monoclinic GePtS₃Se in Pm, no. 6
functional: r2SCAN+rVV10
mean distance from the Ge site to its 8 nearest neighbours: 2.698 Å